Calculated properties

Calculations on Pb on Mg's site in MgZnO2 (space group Pmc21) (an ordered alloy) with G₀W₀@r²SCAN + r²SCAN relaxation energies (remark: spin-orbit coupling matters here, and is left out; the host's gap may be too narrow; not converged with the cell's size; not checked against measurements) yield a (1+/0) level relative to the valence band maximum of 2.29 eV.
Calculations on substitutionally C-doped InAlP2 (P-4m2, 3.12% of P sites, 6.8×10²⁰ cm⁻³) (chemically ordered alloy, periodic neutral impurities, r2SCAN lattice of the undoped host, spin-orbit coupling neglected) with HSE06 on r²SCAN geometries (remark: not checked against measurements) yield a valence band maximum relative to the Fermi level of 0.226 eV and an E_CBM − E_F of 2.452 eV.
With HISS, we obtain for an O monovacancy in alpha-quartz germanium dioxide (spin-polarized, total moment 0 μB at charge state +2 and 1 μB at charge state +1) (remark: one charge is never the lowest (negative U); one vibration describes it poorly; an unsure charge correction; the carrier changes its orbital on the way; from an extrapolated curve; such barriers missed their lab check, and real ones can be far lower) a classical barrier for electron capture at charge state +2 (configuration-coordinate diagram) of 0.38 eV.
Calculations on one Ag atom adsorbed on the Cu(100) slab with an applied equibiaxial tensile strain of 3% with r²SCAN+rVV10 yield an adatom–Cu bond length (shortest) at the most stable site of 2.56 Å, a Δz from the clean surface's topmost atom, at the most stable binding site of 1.77 Å, a net atomic charge from Bader analysis at the most stable site of -0.07 e and an adatom spin moment magnitude (Hirshfeld) at the preferred adsorption site of 0.00 Bohr magnetons.
With RPBE on r²SCAN geometries, we obtain for Mg on Ti's site in TiSi2 (space group Cmcm) (remark: not checked against measurements) a solution energy of Mg relative to bulk Mg and bulk Ti of 2.77 eV.
With PBEsol, we obtain for Ho-doped m-ZrO2 (P21/c), 12.5 cat% Ho, with 3.12% compensating O vacancies (stress-free, Zr28Ho4O62 SQS supercell, one configuration) (remark: not checked against measurements) a pseudocubic lattice parameter, shortest axis of 5.174 Å, an intermediate-length cell edge in the pseudocubic setting of 5.224 Å and a longest pseudocubic lattice parameter of 5.324 Å.
With PW6B95-D3(BJ)//ωB97X-D3(BJ), we obtain for the gas-phase reaction Ga(OH)2F + H2O → Ga(OH)3 + HF a molar reaction enthalpy Δ_rH at T = 298 K of 27.3 kJ/mol.
Calculations on a substitutional Cu impurity at the Zn site in ordered Mg0.25Zn0.75Se (space group P-43m, cubic) (alloy with an ordered atomic arrangement) with DD-RSH-CAM (remark: this method missed its lab check) yield a maximum stable charge state, q_max of 0.00 e and a minimum stable charge state of -1 e.
Calculations on a substitutional Pd impurity at the Si site in β-silicon nitride (charge -2, spin 1, about Cs symmetry, nucleus: N with 2 Si at 1.65 Å and 1 Pd at 2.06 Å, 2.06 Å from the atom with the most spin) with DD-PBE0 on HSE06 geometries yield an isotropic ¹⁴N hfcc of 22.5 MHz, a ¹⁴N anisotropic hyperfine constant b (A∥ = a + 2b) of 4.41 MHz, a C_Q(¹⁴N) of -2.16 MHz and a spin density integrated over the atom's Voronoi cell of 0.176 electrons.
Calculations on the reaction Ru(tmm)(CO)3* → Ru(CH2C(CH)CH2)(CO)3* + H* on Al-terminated RuAl(100) precovered with 6.2 CH3 per nm² (1.61 nm² cell, tmm: trimethylenemethane) with harmonic transition-state theory on RPBE//rev-vdW-DF2 (remark: the barrier may be too high, as the path starts above the reactants' lowest state; the barrier may be too low, as DFT didn't follow the whole path; may be too fast, as any rise to the separated fragments isn't counted) yield a log10(reaction probability per collision from the gas) at 300 °C, site blocking by the layer ignored of -30.7.
With PBEsol, we obtain for zinc atoms randomly occupying silicon lattice sites in nickel monosilicide (space group Pnma, orthorhombic) (6.2 defects per 100 lattice sites, i.e. 12% of the Si sublattice) (remark: a cell changed shape, which a film might not allow) a typical nearest-neighbor distance d(Zn–Zn) of 3.13 Å, a typical interatomic distance from zinc to the closest silicon atom of 2.61 Å, a typical interatomic distance from zinc to the closest nickel atom of 2.38 Å, a typical nearest-neighbor distance d(Si–Si) of 2.61 Å, a typical interatomic distance from silicon to the closest nickel atom of 2.26 Å and a typical nearest-neighbor distance d(Ni–Ni) of 2.62 Å.
Calculations on an ordered monolayer of the thiol C12H10S (R-SH → RS* + H*, R = biphenyl-4-yl, H* on a surface anion) on rutile SnO2, clean (110) surface (4.66 molecules/nm², 2 per cell) with r²SCAN+rVV10 on rev-vdW-DF2 geometries (remark: not checked against measurements; sensitive to the slab's thickness) yield a ΔE_rxn per molecule (vs uncoated surface + gas, negative if favourable) of -2.11 eV.